{"formula": "MgRhGe", "sg": "Pnma", "xc": "r2SCAN", "remark": "metallic, and in good metals electrons carry most of the heat", "ratio of bulk to shear moduli (K/G)": 2.79, "longitudinal sound velocity [km s⁻¹]": 5.20, "vt [km s⁻¹]": 2.56, "mean sound speed [km s⁻¹]": 2.87, "TD [K]": 338, "theoretical minimum κL [W/m·K]": 0.90}
{"formula": "C10H8Cl2CuN2", "sg": "P-1", "xc": "r²SCAN+rVV10", "ratio of bulk to shear moduli (K/G)": 2.51, "longitudinal sound velocity [km s⁻¹]": 3.55, "vt [km s⁻¹]": 1.81, "mean sound speed [km s⁻¹]": 2.03, "TD [K]": 275, "theoretical minimum κL [W/m·K]": 0.82}
{"formula": "Zr2Rh3Pt3", "sg": "Pmmm", "xc": "r2SCAN", "remark": "metallic, and in good metals electrons carry most of the heat", "ratio of bulk to shear moduli (K/G)": 1.95, "longitudinal sound velocity [km s⁻¹]": 5.30, "vt [km s⁻¹]": 2.93, "mean sound speed [km s⁻¹]": 3.26, "TD [K]": 388, "theoretical minimum κL [W/m·K]": 0.99}
{"formula": "Y4BiN3", "sg": "P63/mmc", "xc": "r2SCAN", "remark": "metallic, and in good metals electrons carry most of the heat", "ratio of bulk to shear moduli (K/G)": 1.77, "longitudinal sound velocity [km s⁻¹]": 5.54, "vt [km s⁻¹]": 3.15, "mean sound speed [km s⁻¹]": 3.50, "TD [K]": 399, "theoretical minimum κL [W/m·K]": 0.96}
{"formula": "TiTeSe", "sg": "P2/m", "xc": "r²SCAN+rVV10", "remark": "metallic, and in good metals electrons carry most of the heat", "ratio of bulk to shear moduli (K/G)": 1.54, "longitudinal sound velocity [km s⁻¹]": 3.23, "vt [km s⁻¹]": 1.91, "mean sound speed [km s⁻¹]": 2.11, "TD [K]": 215, "theoretical minimum κL [W/m·K]": 0.46}
{"formula": "SrCaYRuO6", "sg": "Pc", "xc": "r2SCAN", "ratio of bulk to shear moduli (K/G)": 2.07, "longitudinal sound velocity [km s⁻¹]": 6.90, "vt [km s⁻¹]": 3.74, "mean sound speed [km s⁻¹]": 4.17, "TD [K]": 525, "theoretical minimum κL [W/m·K]": 1.4}
{"formula": "Ba4ZrRu3O12", "sg": "R-3m", "xc": "r2SCAN", "ratio of bulk to shear moduli (K/G)": 2.91, "longitudinal sound velocity [km s⁻¹]": 5.35, "vt [km s⁻¹]": 2.60, "mean sound speed [km s⁻¹]": 2.92, "TD [K]": 360, "theoretical minimum κL [W/m·K]": 1.0}
{"formula": "Pr21Fe8C12Bi7", "sg": "Fm-3m", "xc": "r2SCAN", "remark": "metallic, and in good metals electrons carry most of the heat", "ratio of bulk to shear moduli (K/G)": 1.50, "longitudinal sound velocity [km s⁻¹]": 4.11, "vt [km s⁻¹]": 2.44, "mean sound speed [km s⁻¹]": 2.70, "TD [K]": 283, "theoretical minimum κL [W/m·K]": 0.62}
{"formula": "Y4Te3", "sg": "I-43d", "xc": "r²SCAN+rVV10", "remark": "metallic, and in good metals electrons carry most of the heat", "ratio of bulk to shear moduli (K/G)": 1.97, "longitudinal sound velocity [km s⁻¹]": 4.36, "vt [km s⁻¹]": 2.40, "mean sound speed [km s⁻¹]": 2.67, "TD [K]": 266, "theoretical minimum κL [W/m·K]": 0.57}
{"formula": "alpha-Y2NCl3", "xc": "r2SCAN", "ratio of bulk to shear moduli (K/G)": 2.19, "longitudinal sound velocity [km s⁻¹]": 5.25, "vt [km s⁻¹]": 2.80, "mean sound speed [km s⁻¹]": 3.13, "TD [K]": 333, "theoretical minimum κL [W/m·K]": 0.77}
{"formula": "Mg8SnBi2", "sg": "C2/m", "xc": "r2SCAN", "remark": "metallic, and in good metals electrons carry most of the heat", "ratio of bulk to shear moduli (K/G)": 2.44, "longitudinal sound velocity [km s⁻¹]": 3.68, "vt [km s⁻¹]": 1.90, "mean sound speed [km s⁻¹]": 2.12, "TD [K]": 219, "theoretical minimum κL [W/m·K]": 0.50}
{"formula": "MgMnInO4", "sg": "P4122", "xc": "r²SCAN+U", "ratio of bulk to shear moduli (K/G)": 2.74, "longitudinal sound velocity [km s⁻¹]": 6.62, "vt [km s⁻¹]": 3.28, "mean sound speed [km s⁻¹]": 3.68, "TD [K]": 484, "theoretical minimum κL [W/m·K]": 1.4}